Simulation summary

## Re2Co21B6 in Fm-3m
r2SCAN results
formation energy per atom: -0.10 eV atom⁻¹

## BaCoIn₄ in #51
r2SCAN results
formation energy per atom: -0.27 eV atom⁻¹

## ScAu₂Al₂ in #139
r2SCAN results
formation energy per atom: -0.62 eV atom⁻¹

## Rb₃YAc₂O₆ in #12
r2SCAN results
formation energy per atom: -2.80 eV atom⁻¹